[PBEsol] AlHfZrNbO8 in I-4: mean electron mass = 1.33 m_e